WMoS2Se2 (P-6m2) was studied in LDA (VWN), where its hole effective mass (harmonic mean over directions) equals 0.758 m_0.
Within LDA, orthorhombic CaZn3O4 (Amm2, #38) ((010) biaxial strain, ε = +2%) (remark: doubtful) is found to have a hole effective mass (harmonic mean over directions) of 0.718 m_0.
orthorhombic LaAlO3 (lanthanum aluminate) (Imma, #74) ((001) biaxial strain, ε = +1.2%) was studied in GGA-PBEsol (remark: doubtful), where its hole effective mass (harmonic mean over directions) equals 1.544 m_0.
Within GGA-PBE, rhombohedral Ni2Ti2N3F3 (R3, #146) (+2% biaxial strain in (0001), no Poisson relaxation) (remark: doubtful) is found to have a hole effective mass (harmonic mean over directions) of 3.490 m_0.
Within vdW-DF-C09, tetragonal Sr2ZrHfO6 (P4mm, #99) (remark: doubtful) is found to have a hole effective mass (harmonic mean over directions) of 1.374 m_0.
Ca2SrTi3O9 (Amm2) was studied in mBJ, where its hole effective mass (harmonic mean over directions) equals 1.401 m_0.
rhombohedral Li2HfWO6 (R3, #146) was studied in GLLB-SC, where its hole effective mass (harmonic mean over directions) equals 3.254 m_0.
titanium dioxide(B) ((001) biaxial strain, ε = +0.8%) was studied in GFN1-xTB (tight binding) (remark: doubtful), where its hole effective mass (harmonic mean over directions) equals 3.128 m_0. Experiment gives unstrained TiO2 (anatase, I41/amd) a hole mass of 0.8 m_e (298 K).